Computed values

PBEsol+U run on Pu2O3 (P-3m1) (remark: doubtful) finished: electronic density of states near the Fermi level (within about 0.4 eV) = 0.741 states/eV per atom, spin polarization around the Fermi energy = 100 %
r2SCAN+SOC run on AuCuSn2 (P3m1), Cd_{Sn} defect (site 1 of 8), site fraction 1/24 finished: electronic density of states near the Fermi level (within about 0.4 eV) = 0.329 states/eV per atom
MS0 run on TiSi2NbC4 (P3m1), neutral Nb-on-Ti antisite, 32-atom cell finished: electronic density of states near the Fermi level (within about 0.4 eV) = 0.289 states/eV per atom
HSEsol run on B2 RhAl (Pm-3m), Bi substituting for Al, 1 in 16 finished: electronic density of states near the Fermi level (within about 0.4 eV) = 0.350 states/eV per atom
r²SCAN run on PtIn5 (I4/mcm) finished: electronic density of states near the Fermi level (within about 0.4 eV) = 0.251 states/eV per atom
MS-B86bl run on Mo5Cr3N8 (P3m1), S_{N} defect (site 7 of 8), x_S = 12.5% finished: electronic density of states near the Fermi level (within about 0.4 eV) = 0.588 states/eV per atom
r2SCAN+D3(BJ) run on Li2PdSb (F-43m) finished: electronic density of states near the Fermi level (within about 0.4 eV) = 0.291 states/eV per atom
GGA-PBEsol run on PtPd5Ag4 (P4/mmm) finished: electronic density of states near the Fermi level (within about 0.4 eV) = 0.867 states/eV per atom
GGA-PBEsol run on Ti4C2SbP (P-6m2) finished: electronic density of states near the Fermi level (within about 0.4 eV) = 0.490 states/eV per atom
GGA-PBEsol run on Ca2BiO4 (Fd-3m), neutral V_{Ca} defect, supercell of 56 atoms finished: electronic density of states near the Fermi level (within about 0.4 eV) = 0.320 states/eV per atom
r2SCAN+SOC run on Ti5Se4 (I4/m), W_{Ti} defect (7-fold site), site fraction 1/15 finished: electronic density of states near the Fermi level (within about 0.4 eV) = 0.643 states/eV per atom
r2SCAN+SOC run on CaCu2O3 (Pmmn), Pb substituting for Cu, 1 in 16 finished: electronic density of states near the Fermi level (within about 0.4 eV) = 0.284 states/eV per atom